At the DFT-r2SCAN level, the (021) surface of FeCoB in Fmmm shows a specific surface energy of 2.83 J/m2.